Calculated properties

According to rVV10, trigonal Ti4S5Te3 [P3m1] (on the lattice of Sn4S5Te3) has a density of states within about 0.4 eV of the Fermi level of 0.768 states/eV per atom.